In DB (neighbors: 2 P, 1 O) near the Al2O3/InP(001) interface (In-terminated InP), 0.4 Å into the InP from interface 2, the lower cation-terminated (001) face of InP against Al2O3, total charge 0, reaction: In• + NH3 → In-NH2 + H by HISS (remark: one path at one site in one model; the released atom ends up bonded, not free; not checked against measurements) → relative energy of the transition state (zero: separated neutral dangling bond and NH3 gas molecule) 1.61 eV, relative energy of the final state (zero: separated neutral dangling bond and NH3 gas molecule) 0.70 eV
SiO2 layer on Si0.5Ge0.5(001) strained to match silicon in-plane, Si dangling bond (backed by two Si and one Ge, a centre of the Pb family) near the interface, 0.9 Å into the Si0.5Ge0.5 from interface 1, total charge 0, reaction: Si• + NH3 → Si-NH2 + H by r²SCAN (remark: one path at one site in one model; the bonds that change differ from those named; the released atom ends up bonded, not free; may include a change elsewhere in the stack; not checked against measurements) → relative energy of the transition state (zero: separated neutral dangling bond and NH3 gas molecule) 0.58 eV